Calculated properties

[HSE06] α-alumina (No. 167), nickel on the aluminum site, net spin 0 μB at charge +1 and 1 μB at charge 0 (remark: such values missed their lab check): E_rel (q = +1, from the q = 0 geometry) = 1.13 eV, mean number of phonons emitted (Huang–Rhys factor) on relaxing in charge state +1 from the charge 0 geometry = 15, effective vibrational energy ħΩ of the charge +1 state along the +1/0 configuration coordinate = 67 meV, E_rel (q = 0, from the q = +1 geometry) = 1.22 eV, mean number of phonons emitted (Huang–Rhys factor) on relaxing in charge state 0 from the charge +1 geometry = 16, effective vibrational energy ħΩ of the charge 0 state along the +1/0 configuration coordinate = 68 meV
[HSE06] zinc-blende AlAs (F-43m), interstitial H, net spin 0 μB at charge +1 and 1 μB at charge 0 (remark: one charge is never the lowest (negative U); such values missed their lab check): E_rel (q = +1, from the q = 0 geometry) = 1.71 eV
[r2SCAN] monoclinic zirconia, magnesium on the zirconium site, net spin 0 μB at charge 0 and 1 μB at charge -1 (remark: one charge is never the lowest (negative U); from an extrapolated curve; such values missed their lab check): E_rel (q = 0, from the q = -1 geometry) = 1.94 eV, E_rel (q = -1, from the q = 0 geometry) = 3.77 eV
[DD-r2SCAN] HfZrO4 (Pc), Sr on Hf's site, net spin 0 μB at charge 0 and 1 μB at charge -1 (remark: a lower electronic state was found; one charge is never the lowest (negative U); from an extrapolated curve; such values missed their lab check): E_rel (q = -1, from the q = 0 geometry) = 4.38 eV, mean number of phonons emitted (Huang–Rhys factor) on relaxing in charge state -1 from the charge 0 geometry = 170
[HISS] gallium arsenide, gallium–vacancy complex (Ga_As–V_As), net spin 1 μB at charge -2 and 0 μB at charge -3, in a metastable form at charge -2 (remark: one charge is never the lowest (negative U); the same atoms are lower as another defect; such values missed their lab check): E_rel (q = -2, from the q = -3 geometry) = 0.21 eV, mean number of phonons emitted (Huang–Rhys factor) on relaxing in charge state -2 from the charge -3 geometry = 14, effective vibrational energy ħΩ of the charge -2 state along the -2/-3 configuration coordinate = 15 meV, E_rel (q = -3, from the q = -2 geometry) = 0.28 eV, mean number of phonons emitted (Huang–Rhys factor) on relaxing in charge state -3 from the charge -2 geometry = 16, effective vibrational energy ħΩ of the charge -3 state along the -2/-3 configuration coordinate = 18 meV
[HSE06] zircon-type hafnium silicate, nickel on the hafnium site, net spin 2 μB at charge -2 and 1 μB at charge -3 (remark: such values missed their lab check): E_rel (q = -2, from the q = -3 geometry) = 1.05 eV, mean number of phonons emitted (Huang–Rhys factor) on relaxing in charge state -2 from the charge -3 geometry = 24, effective vibrational energy ħΩ of the charge -2 state along the -2/-3 configuration coordinate = 36 meV, E_rel (q = -3, from the q = -2 geometry) = 1.15 eV, mean number of phonons emitted (Huang–Rhys factor) on relaxing in charge state -3 from the charge -2 geometry = 35, effective vibrational energy ħΩ of the charge -3 state along the -2/-3 configuration coordinate = 27 meV
[DD-r2SCAN] 3C-silicon carbide (No. 216), copper on the silicon site, net spin 2 μB at charge -1 and 1 μB at charge -2 (remark: the spin is unsure; such values missed their lab check): E_rel (q = -1, from the q = -2 geometry) = 0.27 eV, mean number of phonons emitted (Huang–Rhys factor) on relaxing in charge state -1 from the charge -2 geometry = 4.2, effective vibrational energy ħΩ of the charge -1 state along the -1/-2 configuration coordinate = 54 meV, E_rel (q = -2, from the q = -1 geometry) = 0.27 eV, mean number of phonons emitted (Huang–Rhys factor) on relaxing in charge state -2 from the charge -1 geometry = 4.2, effective vibrational energy ħΩ of the charge -2 state along the -1/-2 configuration coordinate = 55 meV
[HISS] wurtzite GaN (P63mc), S on N's site next to interstitial H, net spin 0 μB at charge +2 and 1 μB at charge +1 (remark: one charge is never the lowest (negative U); the pair isn't bound at some charges; such values missed their lab check): E_rel (q = +2, from the q = +1 geometry) = 1.02 eV, mean number of phonons emitted (Huang–Rhys factor) on relaxing in charge state +2 from the charge +1 geometry = 28, effective vibrational energy ħΩ of the charge +2 state along the +2/+1 configuration coordinate = 33 meV, effective vibrational energy ħΩ of the charge +1 state along the +2/+1 configuration coordinate = 36 meV, photoluminescence linewidth at 0 K for recombination of a valence-band hole with the defect in charge state +1 = 0.47 eV
[r2SCAN] cubic yttrium oxide, vacancy on the yttrium sublattice, on the Y site with 6 O neighbours at a mean 2.28 Å, net spin 0 μB at charge -1 and 1 μB at charge -2, in a metastable form at charge -1 (remark: one charge is never the lowest (negative U); a lower electronic state was found; such values missed their lab check): E_rel (q = -1, from the q = -2 geometry) = 0.55 eV, mean number of phonons emitted (Huang–Rhys factor) on relaxing in charge state -1 from the charge -2 geometry = 14, effective vibrational energy ħΩ of the charge -1 state along the -1/-2 configuration coordinate = 24 meV, E_rel (q = -2, from the q = -1 geometry) = 0.35 eV, mean number of phonons emitted (Huang–Rhys factor) on relaxing in charge state -2 from the charge -1 geometry = 6.0, effective vibrational energy ħΩ of the charge -2 state along the -1/-2 configuration coordinate = 26 meV
[DD-RSH-CAM] triclinic Ge4SeS3 (No. 2), carbon on the germanium site, an ordered alloy, on the 2i site with 2 S + 1 Se neighbours at a mean 2.47 Å (remark: unreliable, as a larger cell changes the relaxation energy greatly): relaxation energy E_rel (electron capture, initial charge +1) = 0.22 eV, mean phonon energy of the q → q − 1 electron-capture transition with q = +1 = 24 meV
[DD-r2SCAN] α-quartz silica (No. 154), fluorine–hafnium complex (F_O–Hf_Si), net spin 1 μB at charge 0 and 0 μB at charge -1, in a metastable form at charge -1 (remark: it has rearranged away from the named sites; one charge is never the lowest (negative U); such values missed their lab check): E_rel (q = 0, from the q = -1 geometry) = 1.97 eV, E_rel (q = -1, from the q = 0 geometry) = 2.19 eV
[DD-r2SCAN] beta-Ga2O3 (C2/m), Sn on Ga's site next to a vacancy of O, on the Ga site with 6 O neighbours at a mean 2.00 Å and the O site with 4 Ga neighbours at a mean 2.01 Å, net spin 1 μB at charge +2 and 0 μB at charge +1, in a metastable form at charge +2 and +1 (remark: one charge is never the lowest (negative U); the pair isn't bound at some charges; such values missed their lab check): E_rel (q = +2, from the q = +1 geometry) = 1.39 eV, mean number of phonons emitted (Huang–Rhys factor) on relaxing in charge state +2 from the charge +1 geometry = 50, effective vibrational energy ħΩ of the charge +2 state along the +2/+1 configuration coordinate = 24 meV, E_rel (q = +1, from the q = +2 geometry) = 1.25 eV, mean number of phonons emitted (Huang–Rhys factor) on relaxing in charge state +1 from the charge +2 geometry = 46, effective vibrational energy ħΩ of the charge +1 state along the +2/+1 configuration coordinate = 23 meV